Calculated properties

- TaB2 (P6/mmm), F bound to the Ta vacancy, 1-fold B-coordinated F, matrix B moved away from the lattice positions: r2SCAN (remark: the real crystal is probably full of vacancies, unlike this ideal one) QTAIM atomic charge q(F) -0.94 e, Bader atomic volume of fluorine 8.2 Å^3
- a-In-Ga-O (cation ratio In:Ga = 1:2), Ga atom (bonded to 4 O; 3.53 Å from the defect) at interstitial H (charge +1; as a hydroxyl; nearest metals Ga at 2.3 Å, Ga at 2.4 Å, In at 2.8 Å, Ga at 3.0 Å and Ga at 3.0 Å): r2SCAN (remark: such values missed their lab check; a learned potential made the glass; the sign means little, as η is near 1) gallium-71 quadrupolar coupling C_Q 28.3 MHz, quadrupolar asymmetry parameter ηQ 0.90
- the aqueous equilibrium [Au(C5H7O2)(H2O)3]²⁺ ⇌ [Au(C5H7O2)(OH)(H2O)2]⁺ + H⁺, ligand, in any protonation state: acetylacetonate: PBE0-D3(BJ)/SMD//B3LYP-D4 with 12 explicit outer waters (remark: the same calculation in ωB97M-V/SMD missed its lab check; the method's mean absolute error on like measurements is 2.2 log units) pKa (25 °C) -0.3
- short-circuited Pt(111)/wurtzite AlN(0001)/Pt(111) capacitor, 8 cation planes thick, fcc Pt strained to fit the film, single domain, with 1/3 O added for each outermost cation at its top interface, at the top electrode: PBEsol on r2SCAN+rVV10 geometries (remark: the same calculation in r2SCAN+rVV10 missed its lab check; an electrode reconstructed; an interface reacted; includes any change in the interface's bonding) ferroelectric modulation of the electron barrier height (polarisation away from minus towards the electrode) 1.08 eV
- RuF5* → RuF4* + F* elementary reaction on Al-terminated RuAl ((100) facet) with an F precoverage of 11.2 per nm², periodic surface cell of 1.07 square nanometres: rev-vdW-DF2 (remark: this method missed its lab check on clean surfaces' barriers; the surface itself rearranges; the layer rearranges into a higher form than its reference, and a lower one may exist) activation energy (Ea) relative to the adsorbed reactant state 0.70 eV, reverse activation barrier from the separately adsorbed products 1.98 eV, coverage-induced shift of the transition-state energy from its clean-surface value, both relative to the gas phase 3.84 eV
- a-Ga-Zn-O (cation ratio Ga:Zn = 1:1), O atom (bonded to 2 Ga and 1 Zn; 3.10 Å from the defect) at an O vacancy holding one H (charge +1; as H on metal; the missing O was bonded to 1 Ga and 2 Zn; nearest metals Zn at 2.0 Å, Ga at 2.1 Å, Zn at 2.3 Å, Ga at 2.9 Å and Ga at 3.2 Å): r2SCAN (remark: such values missed their lab check; a learned potential made the glass) electric quadrupole coupling constant C_Q of the O-17 nucleus 5.35 MHz, quadrupolar asymmetry parameter ηQ 0.47
- an O vacancy near the interface of amorphous La2O3 on amorphous HfO2, 2.3 Å into the amorphous HfO2 from interface 1, total charge +1, reaction: H in the O vacancy → the vacancy + H on a nearby anion: HISS (remark: one path at one site in one model; not checked against measurements) forward activation energy 3.62 eV, reverse barrier 0.13 eV, reaction energy 3.48 eV
- amorphous In-Ga-Zn oxide (In:Ga:Zn = 1:2:1), O atom (neighbours In at 2.12 Å (which has 5 O), In at 2.18 Å (5 O), In at 2.19 Å (5 O), In at 2.23 Å (6 O); 2.71 Å from the defect) at an O vacancy (charge +2; the missing O was bonded to 2 In, 1 Ga and 1 Zn; nearest metals In at 2.3 Å, In at 2.5 Å, Ga at 2.5 Å, Zn at 2.5 Å and In at 3.3 Å): LAK with a full core hole on r2SCAN geometries (remark: such values missed their lab check; a learned potential made the glass) ΔE_onset (O K-edge XAS, relative to the same atom without the defect) -0.51 eV, ΔE_centroid (O K-edge XAS, relative to the same atom without the defect) -0.06 eV